Compound  System  Theory  Remark  Computed change in the band gap on doping (between the host-like band edges) [eV]
F-43m InP host with magnesium incorporated at 3.12% of the indium lattice positions (6.1×10²⁰ cm⁻³)  periodic impurity array (q = 0), undoped r2SCAN+rVV10 latt. params., w/o SOC  TASK on r²SCAN geometries  the same calculation in HSE06 missed its lab check  0.049
F-43m SiGe host with phosphorus incorporated at 0.926% of the germanium lattice positions (2.2×10²⁰ cm⁻³)  ordered alloy, neutral dopants in a periodic supercell, undoped r2SCAN lattice parameters, without SOC  TASK on r²SCAN geometries  the same calculation in HSE06 missed its lab check  -0.017
SnO2 (P42/mnm) with F on 2.08% of the O sites (1.1×10²¹ cm⁻³)  periodic array of neutral dopants, at the undoped r2SCAN lattice, no spin-orbit coupling  TASK on r²SCAN geometries  the same calculation in HSE06 missed its lab check  -0.066
InAs (F-43m) with B on 3.12% of the In sites (5.6×10²⁰ cm⁻³)  periodic array of neutral dopants, at the undoped r2SCAN+rVV10 lattice, no spin-orbit coupling  r²SCAN  the same calculation in HSE06 missed its lab check  -0.114
3C-SiC:Te (F-43m, [Te] = 3.0×10²¹ cm⁻³, 6.25% of Si sites)  neutral dopants arranged periodically, fixed undoped r2SCAN cell, without spin-orbit interaction  LAK on r²SCAN geometries  the same calculation in HSE06 missed its lab check  -0.284
SiGe (F-43m) with Sn on 1.56% of the Ge sites (3.7×10²⁰ cm⁻³)  ordered alloy, periodic array of neutral dopants, at the undoped r2SCAN lattice, no spin-orbit coupling  r²SCAN  the same calculation in HSE06 missed its lab check  -0.012
2H-phase WS2 (P63/mmc) with 12.5% substitution of V for W (dopant density 2.3×10²¹ cm⁻³)  neutral dopants periodically arranged in the layered bulk, cell fixed to the undoped r2SCAN+rVV10 one, spin-orbit interaction omitted  LAK on r²SCAN+rVV10 geometries  the same calculation in HSE06 missed its lab check  -0.149
Ta-substituted InGaZnO4 (R3m, 25% of the Ga sublattice, 3.1×10²¹ cm⁻³)  crystal with separate Ga and Zn layers, neutral dopants in a periodic supercell, undoped r2SCAN lattice parameters, without SOC  HSE06 on r²SCAN geometries  this method missed its lab check; dopant states pin the Fermi level, so the carrier count is an estimate  -0.198
InAs (F-43m) with Bi on 1.56% of the As sites (2.8×10²⁰ cm⁻³)  periodic array of neutral dopants, at the undoped r2SCAN+rVV10 lattice, no spin-orbit coupling  TASK on r²SCAN geometries  the same calculation in HSE06 missed its lab check  -0.035
Ta-substituted InGaZnO4 (R3m, 11.1% of the Ga sublattice, 1.4×10²¹ cm⁻³)  crystal with separate Ga and Zn layers, neutral dopants in a periodic supercell, undoped r2SCAN lattice parameters, without SOC  HSE06 on r²SCAN geometries  this method missed its lab check  -0.137
Sb-doped Si3Ge (P-4m2, 6.25% of Ge sites substituted, 7.5×10²⁰ cm⁻³)  ordered alloy, neutral dopants in a periodic supercell, undoped r2SCAN lattice parameters, without SOC  r²SCAN  the same calculation in HSE06 missed its lab check  -0.065
3C-SiC:P (F-43m, [P] = 3.0×10²¹ cm⁻³, 6.25% of Si sites)  neutral dopants arranged periodically, fixed undoped r2SCAN cell, without spin-orbit interaction  HSE06 on r²SCAN geometries  this method missed its lab check  -0.077
Ge (Fd-3m) with Al on 1.85% of the Ge sites (8.1×10²⁰ cm⁻³)  periodic array of neutral dopants, at the undoped r2SCAN lattice, no spin-orbit coupling, conduction band edge taken at L  TASK on r²SCAN geometries  the same calculation in HSE06 missed its lab check; the band edge that is followed isn't the host's outermost in this method  -0.013
Al-doped Si3Ge (P-4m2, 1.56% of Ge sites substituted, 1.9×10²⁰ cm⁻³)  ordered alloy, neutral dopants in a periodic supercell, undoped r2SCAN lattice parameters, without SOC  r²SCAN  the same calculation in HSE06 missed its lab check  -0.022
F-43m GaAs host with bismuth incorporated at 1.56% of the arsenic lattice positions (3.4×10²⁰ cm⁻³)  neutral dopants arranged periodically, fixed undoped r2SCAN cell, without spin-orbit interaction  LAK on r²SCAN geometries  the same calculation in HSE06 missed its lab check  -0.054
F-43m phase of InP with Cd-for-In substitution at 6.25% of the In positions (doping level 1.2×10²¹ cm⁻³)  periodic impurity array (q = 0), undoped r2SCAN+rVV10 latt. params., w/o SOC  LAK on r²SCAN geometries  the same calculation in HSE06 missed its lab check  -0.023
F-43m InAs host with sulfur incorporated at 3.7% of the arsenic lattice positions (6.6×10²⁰ cm⁻³)  periodic impurity array (q = 0), undoped r2SCAN+rVV10 latt. params., w/o SOC  TASK on r²SCAN geometries  the same calculation in HSE06 missed its lab check  -0.057
Ta-doped 2H-WS2 (P63/mmc) with 2% of W sites substituted (3.7×10²⁰ cm⁻³)  neutral dopants periodically arranged in the layered bulk, cell fixed to the undoped r2SCAN+rVV10 one, spin-orbit interaction omitted  TASK on r²SCAN+rVV10 geometries  the same calculation in HSE06 missed its lab check  -0.034
4H-SiC (P63mc) with B on 1.56% of the Si sites (7.6×10²⁰ cm⁻³)  periodic array of neutral dopants, site beside 4 C (hexagonal), at the undoped r2SCAN lattice, site symmetry 3m, no spin-orbit coupling  r²SCAN  the same calculation in HSE06 missed its lab check; another form is close in energy, and other methods may prefer it  -0.035
3C-SiC:P (F-43m, [P] = 1.8×10²¹ cm⁻³, 3.7% of C sites)  neutral dopants arranged periodically, fixed undoped r2SCAN cell, without spin-orbit interaction  TASK on r²SCAN geometries  the same calculation in HSE06 missed its lab check  -0.186
Si3Ge (P-4m2) with Bi on 12.5% of the Ge sites (1.5×10²¹ cm⁻³)  ordered alloy, periodic array of neutral dopants, at the undoped r2SCAN lattice, no spin-orbit coupling  LAK on r²SCAN geometries  the same calculation in HSE06 missed its lab check  -0.363
4H-SiC:Al (P63mc, [Al] = 3.0×10²¹ cm⁻³, 6.25% of Si sites)  uncharged dopants in a regular array, each on a hexagonal site next to 4 carbon atoms, r2SCAN lattice as before doping, 3m symmetry at the dopant, SOC ignored  TASK on r²SCAN geometries  the same calculation in HSE06 missed its lab check; another form is close in energy, and other methods may prefer it  -0.078
4H-SiC (P63mc) with N on 2.08% of the C sites (1.0×10²¹ cm⁻³)  periodic array of neutral dopants, site beside 4 Si (quasi-cubic), at the undoped r2SCAN lattice, site symmetry 3m, no spin-orbit coupling  LAK on r²SCAN geometries  the same calculation in HSE06 missed its lab check; another form is close in energy, and other methods may prefer it  -0.055
β-Ga2O3 (C2/m) with Zr on 1.67% of the Ga sites (6.3×10²⁰ cm⁻³)  periodic array of neutral dopants, site beside 6 O, at the undoped r2SCAN lattice, no spin-orbit coupling  TASK on r²SCAN geometries  the same calculation in HSE06 missed its lab check  0.036
2H-WSe2 (P63/mmc) with As on 2.08% of the Se sites (6.7×10²⁰ cm⁻³)  bulk layered crystal, periodic array of neutral dopants, at the undoped r2SCAN+rVV10 lattice, no spin-orbit coupling  TASK on r²SCAN+rVV10 geometries  the same calculation in HSE06 missed its lab check  -0.062
In2O3 (cubic, Ia-3) with a substitutional F content of 9.5×10²⁰/cm³ (2.08% of O lattice sites)  neutral dopants arranged periodically, fixed undoped r2SCAN cell, without spin-orbit interaction  r²SCAN  the same calculation in HSE06 missed its lab check  -0.050
In-doped Si3Ge (P-4m2, 2.08% of Ge sites substituted, 2.5×10²⁰ cm⁻³)  ordered alloy, neutral dopants in a periodic supercell, undoped r2SCAN lattice parameters, without SOC  LAK on r²SCAN geometries  the same calculation in HSE06 missed its lab check  -0.090
2H-WSe2 (P63/mmc) with As on 1% of the Se sites (3.2×10²⁰ cm⁻³)  bulk layered crystal, periodic array of neutral dopants, at the undoped r2SCAN+rVV10 lattice, no spin-orbit coupling  TASK on r²SCAN+rVV10 geometries  the same calculation in HSE06 missed its lab check  -0.035
F-43m InAs host with carbon incorporated at 1.56% of the arsenic lattice positions (2.8×10²⁰ cm⁻³)  periodic impurity array (q = 0), undoped r2SCAN+rVV10 latt. params., w/o SOC  r²SCAN  the same calculation in HSE06 missed its lab check  -0.043
F-43m phase of GaAs with B-for-Ga substitution at 6.25% of the Ga positions (doping level 1.4×10²¹ cm⁻³)  neutral dopants arranged periodically, fixed undoped r2SCAN cell, without spin-orbit interaction  TASK on r²SCAN geometries  the same calculation in HSE06 missed its lab check  -0.195
P63mc phase of ZnO incorporating 2.6×10²¹ La atoms per cm³ in place of 6.25% of its Zn atoms  neutral dopants arranged periodically, fixed undoped r2SCAN cell, without spin-orbit interaction  HSE06 on r²SCAN geometries  this method missed its lab check  -0.210
selenium-doped SnO2 (space group P42/mnm) with 2.08% of the oxygen substituted (1.1×10²¹ dopant atoms/cm³)  periodic array of neutral dopants, at the undoped r2SCAN lattice, site symmetry m, no spin-orbit coupling  HSE06 on r²SCAN geometries  this method missed its lab check; another form is close in energy, and other methods may prefer it; other states lie between the host-like edges  0.191